DFT results

Calculations on an unsupported 4-cation-layer Hf<sub>0.5</sub>Zr<sub>0.5</sub>O<sub>2</sub> (111) slab cleaved from the monoclinic P21/c phase (bare, with alternating planes of hafnium and zirconium) with one-shot HSE06 on r²SCAN+rVV10 orbitals and geometries (remark: not checked against measurements) yield a surface formation energy (mean of both faces) of 1.30 J/m^2 and a ΔE vs. bulk monoclinic (P21/c) of 496.3 meV per cation. Calculations on the 24 In atoms in InGaZnO<sub>4</sub> quenched into the amorphous state at 3 K ps⁻¹ (quenched sample no. 3, free of defects) with LAK on r²SCAN geometries (remark: such values missed their lab check, which had only other elements; a learned potential made the glass) yield an average absolute nuclear quadrupole coupling constant C_Q of ¹¹⁵In across all sites of 201 MHz, a ⟨abs(C_Q)⟩ of ¹¹⁵In over the 9 sites with 5 In–O bonds each of 202 MHz and a ⟨abs(C_Q)⟩ of ¹¹⁵In over the 14 sites with 6 In–O bonds each of 193 MHz. Calculations on S at the N position (SN) in β-Si<sub>3</sub>N<sub>4</sub> (charge state +1, C_3h symmetry) with PBEsol at r²SCAN's lattice yield an average distance between the defect S atom and 3 neighboring Si atoms of 2.097 Å. With transition-state theory on HSE06-D3(BJ)//r²SCAN+rVV10 with a CCSD(T) cluster correction, we obtain for the etch step (*Si)GeBr3 → *SiBr + GeBr2(g) (GeBr2 leaving) on Si(111) with one H on each top Si atom (lateral cell area of 1.15 nm²) (remark: r2SCAN+rVV10 missed its lab check on barriers) a log10 of the rate constant for crossing the barrier (in s⁻¹) at 25 °C of -8.0, a log10 of the rate constant for crossing the barrier (in s⁻¹) at 250 °C of 1.0 and a log10 of the rate constant for crossing the barrier (in s⁻¹) at 600 °C of 5.7. Calculations on Al-doped t-Hf<sub>0.5</sub>Zr<sub>0.5</sub>O<sub>2</sub> (P42/nmc) with 6.25% cation substitution, 1.56% charge-compensating and 3.12% uncompensated O vacancies per O site (fully relaxed Hf<sub>15</sub>Zr<sub>15</sub>Al<sub>2</sub>O<sub>61</sub> supercell, one special quasi-random structure) with HSE06 on r²SCAN+rVV10 geometries (remark: the same calculation in r2SCAN+rVV10 missed its lab check) yield an energy referenced to the polar Pca21 structure of 20.1 meV per formula unit. With rev-vdW-DF2, we obtain for the band of the antisymmetric deformation of CH3 bonded to Si (6 modes per cell) at the reacting site after the step SiMe3(NMe2) → SiMe3* + NMe2* on clean (-111) surface of HfO<sub>2</sub> in the monoclinic phase (lateral cell size 1.3 nm²) (remark: such values missed their lab check in r2SCAN+rVV10; the product may have lower forms) an intensity-weighted mean harmonic frequency of 1399 1/cm. With r²SCAN+rVV10, we obtain for tetragonal (P42/nmc) Hf0.5Zr0.5O2 with Y on 6.25% of the cation sites and compensating vacancies on 1.56% of the O sites (stress-free, one quasi-random Hf15Zr15Y2O63 cell) an average Z*<sub>Born</sub>(Y) of 3.98 e, an average Z*<sub>Born</sub>(Hf) of 5.28 e, an average Z*<sub>Born</sub>(Zr) of 5.39 e and an average Z*<sub>Born</sub>(O) of -2.67 e. With DFT-PBEsol, we obtain for Ti-site-substituted SrTiO<sub>3</sub> in the perovskite structure (5 Hf per 8 f.u.) (single stress-free SQS, space group P1, pseudocubic axes a ≤ b ≤ c, single-domain response at 0 K and constant strain) (remark: the same calculation in r2SCAN+rVV10 missed its lab check; the cell is polar, so this may be a frozen ferroelectric's response; omits the quantum motion that keeps real SrTiO3 non-polar) a lowest principal static k-value of 39.2, a median eigenvalue of the static permittivity tensor ε<sub>s</sub> of 42.8 and a largest principal static dielectric constant of 63.3. Calculations on F on O's site in amorphous In-Ga-Zn oxide (In:Ga:Zn = 3:1:1) (at an O site originally bonded to Zn at 1.91 Å, In at 2.02 Å, In at 2.03 Å, Fermi level at the conduction band minimum, against ½F2 and ½O2) with DFT-r2SCAN (remark: a learned potential made the glass; not checked against measurements; one site in one model) yield an E^f (q = +1) of -1.34 eV. With transition-state theory on rev-vdW-DF2//r²SCAN+rVV10, we obtain for the etch step (*CH2)(*O)2SiF + H(g) → (*O)2SiHF + *CH2• (H• breaking the Si-C back bond, from the Si side; CH2 in place of one of the site's O neighbours) on hydroxylated low-cristobalite SiO<sub>2</sub>(101) with 4.9 non-geminal silanols per nm² (lateral cell area of 1.63 nm²) (remark: r2SCAN+rVV10 missed its lab check on barriers; semilocal DFT tends to lower or remove radicals' barriers) a base-10 logarithm of the forward rate per unoccupied site in s⁻¹, from the gas at 1 Torr, 25 °C of -8.0, a base-10 logarithm of the forward rate per unoccupied site in s⁻¹, from the gas at 1 Torr, 250 °C of -2.6 and a base-10 logarithm of the forward rate per unoccupied site in s⁻¹, from the gas at 1 Torr, 600 °C of 0.3. Calculations on polar orthorhombic (Pca21) HfO2 with Dy on 12.5% of the cation sites and compensating vacancies on 3.12% of the O sites (stress-free, one quasi-random Hf28Dy4O62 cell) with DFT-HSE06 (remark: not checked against measurements; 4f levels left out) yield a theoretical band-gap energy (counting any defect levels) of 5.42 eV. Calculations on the conversion of Rh(CH<sub>2</sub>CHCH<sub>2</sub>)* to CH<sub>2</sub>CHCH<sub>2</sub>* and Rh* on the oxygen-covered (11.9 atoms/nm²) (111) face of rhodium (simulation cell of 1.01 nm² in the surface plane) with RPBE//rev-vdW-DF2 (remark: the barrier may be too high, as the path starts above the reactants' lowest state; the layer rearranges into a higher form than its reference, and a lower one may exist) yield a TS energy shift, covered minus clean surface, gas-referenced of 1.94 eV. Calculations on the gas-phase dissociative ionization e⁻ + Mo(NMe2)4 → Mo(NMe2)3 + NMe2⁺ + 2 e⁻ with PBE0-D3(BJ)//ωB97X-D3(BJ) (remark: not checked against measurements; a ground state's spin is unsure; the ion is taken intact, though it has a lower isomer) yield a 0 K thermochemical limit for the reaction of 11.46 eV. With ωB97M-V/C-PCM//B3LYP-D4, we obtain for the splitting of the silicon model compound Si(SiH<sub>3</sub>)F<sub>2</sub>-SiH<sub>3</sub> at the Si-Si bond by HF in water (no further explicit waters, etchant at 1 mol/L, direct path with no adduct) (remark: this method missed its lab check) an effective activation Gibbs energy at 25 °C (maximum rise above the lowest preceding minimum, reactants included) of 166.2 kJ/mol and a log10 of the Eyring rate constant per bond (s⁻¹) at 25 °C and 1 M etchant of -16.3. Calculations on Ca (single atom) / free-standing 1L h-BN with one V_N with RPBE on r²SCAN+rVV10 geometries (remark: the same calculation in r2SCAN+rVV10 missed its lab check) yield an E<sub>ads</sub> at the most favorable site, referenced to the isolated atom, positive for binding of 0.98 eV, a transition-state energy relative to the isolated atom, for passage through the sheet of 2.60 eV, an energy of the lowest-energy site referenced to the adatom on the pristine sheet of -1.08 eV and an energy change from an adatom on the pristine sheet to the transition state for crossing the sheet of 2.50 eV. With scalar-relativistic LDA, we obtain for an isolated system of one neutral nitrogen atom and one neutral strontium atom (lowest-lying state found, measured from the free-atom dissociation limit) (remark: not checked against measurements) an interaction energy at a separation of 0.15 Å of 8879.1 eV, an interaction energy at a separation of 0.2 Å of 5161.8 eV, an interaction energy at a separation of 0.25 Å of 3340.1 eV, an interaction energy at a separation of 0.3 Å of 2225.7 eV, an interaction energy at a separation of 0.35 Å of 1521.9 eV and an interaction energy at a separation of 0.4 Å of 1071.3 eV. With CCSD(T)//ωB97X-D3(BJ), we obtain for gaseous IrClBr (name: bromochloroiridium) (remark: not checked against measurements) a vertical ionization potential of 9.81 eV, a vertical electron affinity (VEA) of 3.01 eV, an electron affinity (adiabatic) of 3.12 eV and an anion VDE of 3.23 eV. Calculations on the gas-phase dissociative ionization e⁻ + Ta(vinyl)Cl4 → Ta(vinyl)Cl3⁺ + Cl + 2 e⁻ with ωB97M-V//ωB97X-D3(BJ) (remark: not checked against measurements) yield a 0 K thermochemical limit for the reaction of 10.56 eV. Calculations on the gas-phase DEA reaction ZrOF<sub>2</sub> + e⁻ → ZrOF⁻ + F with r²SCAN-D4//ωB97X-D3(BJ) (remark: not checked against measurements) yield a 0 K thermochemical limit for the reaction of 5.11 eV. Calculations on W [Im-3m] (in biaxial tension in (110), equal strains in the plane, free along its normal) with DFT-PBEsol (remark: past the first instability in r2SCAN) yield a mean in-plane true stress σ<sub>∥</sub> (biaxial ε = 10%) of 30.0 GPa, a mean in-plane true stress σ<sub>∥</sub> (biaxial ε = 10.8%) of 30.2 GPa, a mean in-plane true stress σ<sub>∥</sub> (biaxial ε = 12%) of 29.8 GPa and a mean in-plane true stress σ<sub>∥</sub> (biaxial ε = 14%) of 27.3 GPa. Calculations on Ni(111) with adsorbed CH<sub>3</sub>CHC with RPBE//rev-vdW-DF2 (remark: the same calculation in rev-vdW-DF2 missed its lab check) yield a ΔE<sub>form</sub> (ref. CH<sub>4</sub>(g) and H<sub>2</sub>(g)) of 3.46 eV. Calculations on the decomposition of chemisorbed or physisorbed CH<sub>2</sub>NH<sub>2</sub> to surface-bound CHNH<sub>2</sub> and H on Al/Ir-terminated IrAl(110) with harmonic transition-state theory on r²SCAN+rVV10//rev-vdW-DF2 (remark: the same calculation in rev-vdW-DF2 missed its lab check on barriers) yield a log10 of the forward rate coefficient in s⁻¹ at 200 °C of 8.7, a log10 of the forward rate coefficient in s⁻¹ at 300 °C of 9.4, a log10 of the forward rate coefficient in s⁻¹ at 400 °C of 9.9 and a lg(k<sub>rev</sub>/s⁻¹) at 300 °C, site-normalised, unit coverages of 3.9. Calculations on the gas-phase dissociative ionization e⁻ + HfF(NMe2)2 → Hf(NMe2)2⁺ + F + 2 e⁻ with B2GP-PLYP-D3(BJ)//ωB97X-D3(BJ) (remark: not checked against measurements) yield a 0 K thermochemical limit for the reaction of 12.44 eV. Calculations on RuO<sub>4</sub> adsorbed on bare θ-TaN(0001), ending in Ta (coverage 1.12 per nm², reacted: split into Ru (on Ta) and 4 × O (on Ta), 4 Ru-O bonds opened) with rev-vdW-DF2 (remark: the same calculation in r2SCAN+rVV10 missed its lab check; the surface is metastable, as it has a lower form; other products may be lower) yield a ΔE<sub>ads</sub>, reactive, from the gas phase (exothermic < 0) of -18.83 eV. Calculations on an O atom (bonded to 3 In and 1 Zn at 2.11 to 2.23 Å) in amorphous In-Ga-Zn-O (In:Ga:Zn = 3:1:2) (quenched sample no. 3, free of defects) with HSE06 on r²SCAN geometries (remark: such values missed their lab check; a learned potential made the glass) yield an oxygen-17 quadrupolar coupling C_Q of 2.65 MHz. Calculations on CoF<sub>2</sub> adsorbed on the Co/Si termination of CoSi(100) with detailed balance with unit sticking on r²SCAN+rVV10//rev-vdW-DF2 (remark: the same calculation in rev-vdW-DF2 missed its lab check on binding energies; the energy of spin polarization is rev-vdW-DF2's; some starts fell apart, so it may be short-lived; the slab's lower magnetic state isn't used) yield a log10 k<sub>des</sub>(200 °C) in s⁻¹ of -9.9, a log10 k<sub>des</sub>(300 °C) in s⁻¹ of -5.2 and a log10 k<sub>des</sub>(400 °C) in s⁻¹ of -1.9. With HSE06 (partly with r²SCAN force constants) + T-matrix and Boltzmann transport, we obtain for Fe on Ga's site in wurtzite GaN [P63mc] (charge +1, 4 unpaired electrons, no free-carrier scattering, 1e20 defects/cm³, averaged over directions) (remark: the same calculation in r2SCAN missed its lab check on dopants that give free carriers; the defect's scattering is probably a little low; leaves out scattering by the defect's spin or reorientation; from a small supercell, whose images affect the defect strongly) a lattice thermal conductivity at 300 K with defect scattering from force-constant changes only of 155 W/(m·K). With rev-vdW-DF2 on r²SCAN+rVV10 geometries, we obtain for one Sb atom on a perfect, vacancy-free 1H-MoSe<sub>2</sub> ML sheet (freestanding) (remark: not checked against measurements; assumes that the spin changes freely) a permeation barrier across the sheet, referenced to the landing site of 4.32 eV. With transition-state theory with Eckart tunneling on PW6B95-D3(BJ)//ωB97X-D3(BJ), we obtain for the gas-phase reaction MoO2Br2 + HOSiH2OSiH2OH → MoO(OSiH2OSiH2OH)(OH)Br2 (path: proton relay through the neighboring OH; second reactant: a molecular model of a pair of neighbouring silanols; surface modeled: silica) (remark: not checked against measurements; the direct proton transfer may be lower) a log₁₀[k<sub>∞</sub>(100 °C)/(cm³ molec⁻¹ s⁻¹)] of -23.6, a log₁₀[k<sub>∞</sub>(200 °C)/(cm³ molec⁻¹ s⁻¹)] of -22.3, a log₁₀[k<sub>∞</sub>(300 °C)/(cm³ molec⁻¹ s⁻¹)] of -21.4 and a log₁₀[k<sub>∞</sub>(400 °C)/(cm³ molec⁻¹ s⁻¹)] of -20.8. With PBEsol on r²SCAN+rVV10 geometries, we obtain for a shorted capacitor of polar (Pca21) ZrO2 (001) between Si-ended NiSi2(001) electrodes (8 cation planes thick, fluorite-type NiSi2 strained to fit the film, abrupt single-domain model, polarization counted from cubic fluorite) (remark: the same calculation in r2SCAN+rVV10 missed its lab check; the electrode is strained by up to 5.8%; an electrode reconstructed; includes any change in the interface's bonding) a ΔΦ<sub>B</sub> for electrons (P away from electrode − P toward electrode) of 0.07 eV. Calculations on tetragonal-phase (P4mm) BaTiO<sub>3</sub>(001) with SrO-terminated SrRuO<sub>3</sub>(001) top and bottom contacts shorted together (17 cation planes thick, ending in TiO2, cubic perovskite SrRuO3 strained to fit the film, abrupt single-domain model, with Hf in place of all the outermost cations at its top interface, polarized away from the top interface) with RPBE on r²SCAN+rVV10 geometries (remark: not checked against measurements; a band edge may be pinned at the Fermi level) yield an out-of-plane electric field in the film (negative when opposite to the polarization) of -1.9 MV/cm. With rev-vdW-DF2, we obtain for the reaction Co(EtCp)* → Co* + (EtCp)* on Al/Co-terminated CoAl(110) (remark: DFT didn't follow the whole path) a TS Co···C distance (bond cleavage) of 3.07 Å, an abs(ν<sub>imag</sub>) at the TS, rigid slab of 114 1/cm, a net Bader charge of the adsorbate at the transition state of -1.31 e and a ΔE<sub>ZPE</sub>‡ for the forward reaction of -0.08 eV.